{"formula": "Cs2O (cesium oxide)", "sg": "Fm-3m", "xc": "r2SCAN+rVV10", "total magnetic moment per atom [μB per atom]": 0.00}